rhombohedral NaTlO<sub>2</sub>(10-14)/rhombohedral BaTiO<sub>3</sub>(11-20) interface / r2SCAN+rVV10 with HSE06 band edges / band offset VBM(film) − VBM(substrate) -0.403 eV / band offset CBM(film) − CBM(substrate) -2.24 eV
tetragonal BaZrN<sub>2</sub>(001)/cubic antiperovskite Na<sub>3</sub>OCl(100) interface / r2SCAN+rVV10 with HSE06 band edges / band offset VBM(film) − VBM(substrate) 2.35 eV / band offset CBM(film) − CBM(substrate) 0.674 eV
orthorhombic SrZrO<sub>3</sub>(101)/zinc-blende BN(100) interface / r2SCAN+rVV10 with HSE06 band edges / band offset VBM(film) − VBM(substrate) -1.86 eV / band offset CBM(film) − CBM(substrate) -2.35 eV
chalcopyrite CuBS<sub>2</sub>(110)/hexagonal WSe<sub>2</sub>(0001) interface / r2SCAN+rVV10 with HSE06 band edges / band offset VBM(film) − VBM(substrate) -0.994 eV / band offset CBM(film) − CBM(substrate) 0.326 eV
hexagonal CdSe(10-10)/monoclinic SrGeO<sub>3</sub>(10-1) interface / r2SCAN+rVV10 with HSE06 band edges / band offset VBM(film) − VBM(substrate) 2.12 eV / band offset CBM(film) − CBM(substrate) -1.70 eV
rhombohedral CaCN<sub>2</sub>(01-12)/cubic Rb<sub>2</sub>O(100) interface / r2SCAN+rVV10 with HSE06 band edges / band offset VBM(film) − VBM(substrate) -3.24 eV / band offset CBM(film) − CBM(substrate) -1.14 eV
rhombohedral La<sub>4</sub>Ti<sub>3</sub>O<sub>12</sub>(10-14)/kesterite-type Cu<sub>2</sub>ZnSnS<sub>4</sub>(100) interface / r2SCAN+rVV10 with HSE06 band edges / band offset VBM(film) − VBM(substrate) -1.71 eV / band offset CBM(film) − CBM(substrate) 1.45 eV
Pm-3m BaSnO3(100) on F-43m InP(100), fit 2 / r2SCAN+rVV10 with HSE06 band edges / band offset VBM(film) − VBM(substrate) -2.05 eV / band offset CBM(film) − CBM(substrate) -0.849 eV
orthorhombic BaI<sub>2</sub>(001)/hexagonal GaS(0001) interface / r2SCAN+rVV10 with HSE06 band edges / band offset VBM(film) − VBM(substrate) 0.385 eV / band offset CBM(film) − CBM(substrate) 2.00 eV
rhombohedral ZnGeO<sub>3</sub>(0001)/hexagonal MoSe<sub>2</sub>(0001) interface / r2SCAN+rVV10 with HSE06 band edges / band offset VBM(film) − VBM(substrate) -2.02 eV / band offset CBM(film) − CBM(substrate) 1.04 eV
orthorhombic Sr<sub>2</sub>Si(001)/cubic SrS(100) interface / r2SCAN+rVV10 with HSE06 band edges / band offset VBM(film) − VBM(substrate) 2.79 eV / band offset CBM(film) − CBM(substrate) 0.169 eV
cubic AlP(110)/orthorhombic RuAs<sub>2</sub>(010) interface / r2SCAN+rVV10 with HSE06 band edges / band offset VBM(film) − VBM(substrate) -0.257 eV / band offset CBM(film) − CBM(substrate) 1.01 eV
Pnnm InS(100) on P-3m1 CaI2(0001), fit 2 / r2SCAN+rVV10 with HSE06 band edges / band offset VBM(film) − VBM(substrate) -0.378 eV / band offset CBM(film) − CBM(substrate) -2.77 eV
zircon-type HfSiO<sub>4</sub>(110)/tetragonal TeO<sub>2</sub>(101) interface / r2SCAN+rVV10 with HSE06 band edges / band offset VBM(film) − VBM(substrate) -1.66 eV / band offset CBM(film) − CBM(substrate) 1.50 eV
cubic KCl(100)/zircon-type CaCrO<sub>4</sub>(100) interface, coincidence cell 2 / r2SCAN+rVV10 with HSE06 band edges / band offset VBM(film) − VBM(substrate) 0.887 eV / band offset CBM(film) − CBM(substrate) 3.92 eV
P4mm BaTiO3(110) on Imma Ca3GeO(121) / r2SCAN+rVV10 with HSE06 band edges / band offset VBM(film) − VBM(substrate) -3.69 eV / band offset CBM(film) − CBM(substrate) -1.01 eV
cubic NaCl(100)/orthorhombic BaSiN<sub>2</sub>(010) interface, coincidence cell 2 / r2SCAN+rVV10 with HSE06 band edges / band offset VBM(film) − VBM(substrate) -3.99 eV / band offset CBM(film) − CBM(substrate) -1.44 eV
cubic Ge(100)/cubic NaCl(100) interface / r2SCAN+rVV10 with HSE06 band edges / band offset VBM(film) − VBM(substrate) 4.41 eV / band offset CBM(film) − CBM(substrate) -1.60 eV
C-type Lu<sub>2</sub>Si<sub>2</sub>O<sub>7</sub>(110)/cubic Si(111) interface / r2SCAN+rVV10 with HSE06 band edges / band offset VBM(film) − VBM(substrate) -4.53 eV / band offset CBM(film) − CBM(substrate) 1.08 eV
rhombohedral InSe(0001)/orthorhombic Ag<sub>2</sub>O<sub>3</sub>(110) interface / r2SCAN+rVV10 with HSE06 band edges / band offset VBM(film) − VBM(substrate) 0.862 eV / band offset CBM(film) − CBM(substrate) 0.286 eV
hexagonal WSe<sub>2</sub>(0001)/cubic SrZrO<sub>3</sub>(100) interface / r2SCAN+rVV10 with HSE06 band edges / band offset VBM(film) − VBM(substrate) 0.873 eV / band offset CBM(film) − CBM(substrate) -2.56 eV
P63/mmc Zr2N2S(0001) on Pnma MoO3(100) / r2SCAN+rVV10 with HSE06 band edges / band offset VBM(film) − VBM(substrate) 2.80 eV / band offset CBM(film) − CBM(substrate) 1.03 eV
tetragonal CdZnTe<sub>2</sub>(100) [zincblende (110)]/cubic antiperovskite Sr<sub>3</sub>BiN(110) interface / r2SCAN+rVV10 with HSE06 band edges / band offset VBM(film) − VBM(substrate) -1.39 eV / band offset CBM(film) − CBM(substrate) -0.582 eV
orthorhombic GeSe(100)/α-CaF<sub>2</sub>(111) interface / r2SCAN+rVV10 with HSE06 band edges / band offset VBM(film) − VBM(substrate) 4.82 eV / band offset CBM(film) − CBM(substrate) -3.34 eV